DFT results

Q: What does r2SCAN give for CeZn (space group #221)?
A: The theoretical density is 6.85 g cm⁻³.

Task: estimate the r2SCAN result for BiGaAl2O6 (space group #15).
Answer: theoretical density 5.66 g cm⁻³

Q: What does r2SCAN give for V2Pd9Bi (space group #123)?
A: The theoretical density is 11.3 g cm⁻³.

Q: What does r²SCAN+rVV10 give for Ta3WTe2S6 (space group #44)?
A: The theoretical density is 7.65 g cm⁻³.